According to PBEsol+DMFT, C5CuFeN6O [I4mm] has a highest long-lived on-site d-electron moment in the paramagnetic (PM) phase of 0.776 μ_B and a max. d-shell μ_inst of 1.518 μ_B.
At the PBEsol+DMFT level, NbPt4 [I4/m] shows a highest long-lived on-site d-electron moment in the paramagnetic (PM) phase of 0.077 μ_B, a max. d-shell μ_inst of 1.703 μ_B and a mass enhancement m*/m of 1.019.
According to PBEsol+DMFT, NiPt [R-3m] has a highest long-lived on-site d-electron moment in the paramagnetic (PM) phase of 0.515 μ_B, a max. d-shell μ_inst of 1.055 μ_B and a mass enhancement m*/m of 2.357.
At the PBEsol+DMFT level, CoPd3 [P4/mmm] (+2% biaxial strain in the (001) plane, other dimensions held) shows a highest long-lived on-site d-electron moment in the paramagnetic (PM) phase of 1.911 μ_B and a max. d-shell μ_inst of 2.028 μ_B.
At the PBEsol+DMFT level, Ba3S6Ti2 [I4/mmm] shows a highest long-lived on-site d-electron moment in the paramagnetic (PM) phase of 0.437 μ_B, a max. d-shell μ_inst of 1.524 μ_B and a mass enhancement m*/m of 1.475.
At the PBEsol+DMFT level, Sc4TiC4 [I4/m] shows a highest long-lived on-site d-electron moment in the paramagnetic (PM) phase of 0.209 μ_B, a max. d-shell μ_inst of 1.456 μ_B and a mass enhancement m*/m of 1.085.
At the PBEsol+DMFT level, MnCuPtAu [Pmmm] shows a highest long-lived on-site d-electron moment in the paramagnetic (PM) phase of 3.978 μ_B and a max. d-shell μ_inst of 4.062 μ_B.
At the PBEsol+DMFT level, Ta2V [P-3m1] shows a highest long-lived on-site d-electron moment in the paramagnetic (PM) phase of 0.507 μ_B, a max. d-shell μ_inst of 1.929 μ_B and a mass enhancement m*/m of 1.252.
At the PBEsol+DMFT level, Ag2CoPd3 [P4/mmm] shows a highest long-lived on-site d-electron moment in the paramagnetic (PM) phase of 1.892 μ_B and a max. d-shell μ_inst of 1.983 μ_B.
According to PBEsol+DMFT, SbTiZr [I4mm] has a highest long-lived on-site d-electron moment in the paramagnetic (PM) phase of 0.231 μ_B, a max. d-shell μ_inst of 1.666 μ_B and a mass enhancement m*/m of 1.139.
According to PBEsol+DMFT, MnCo4Ga3 [R-3m] has a highest long-lived on-site d-electron moment in the paramagnetic (PM) phase of 3.418 μ_B and a max. d-shell μ_inst of 3.601 μ_B.
At the PBEsol+DMFT level, HfCoPt2 [P4/mmm] shows a highest long-lived on-site d-electron moment in the paramagnetic (PM) phase of 0.609 μ_B, a max. d-shell μ_inst of 1.523 μ_B and a mass enhancement m*/m of 1.776.
According to PBEsol+DMFT, TiAlH6 [R-3] (on the lattice of CrAlH6) has a highest long-lived on-site d-electron moment in the paramagnetic (PM) phase of 0.777 μ_B, a max. d-shell μ_inst of 1.528 μ_B and a mass enhancement m*/m of 2.259.
According to PBEsol+DMFT, AlB2-type NbB2 [P6/mmm] has a highest long-lived on-site d-electron moment in the paramagnetic (PM) phase of 0.000 μ_B, a max. d-shell μ_inst of 1.677 μ_B and a mass enhancement m*/m of 1.064.
According to PBEsol+DMFT, TiTa2Ge6 [C222] has a highest long-lived on-site d-electron moment in the paramagnetic (PM) phase of 0.076 μ_B, a max. d-shell μ_inst of 1.630 μ_B and a mass enhancement m*/m of 1.041.
According to PBEsol+DMFT, MgO3V [Cmcm] (-0.8% biaxial strain in the (100) plane) has a highest long-lived on-site d-electron moment in the paramagnetic (PM) phase of 1.008 μ_B and a max. d-shell μ_inst of 1.585 μ_B.